compound	space group	theory	mean electron effective mass [m_e]
InGa4P2As3	Imm2	DFT (r2SCAN)	0.07